Calculated properties

formula  space group  case  method  result
B8 aluminum phosphide  -  ε_biax = +0.5% in the (0001) plane  PET-OMat-S (machine-learned potential)  volume per atom 16.3 Å^3/atom
Si11Sn  R3  ε_biax = +4.5% in the (0001) plane  SevenNet-l3i5 (machine-learned potential)  strain energy 40.69 meV/atom; average in-plane stress (tensile positive) 6.251 GPa